amorphous In-Ga oxide (In:Ga = 1:5), Ga atom (bonded to 5 O at 1.86 to 2.21 Å), defect-free, quenched sample 8
functional: HSE06 on r2SCAN geometries
remark: such values missed their lab check; a learned potential made the glass
⁷¹Ga quadrupole coupling constant (C_Q): -25.4 MHz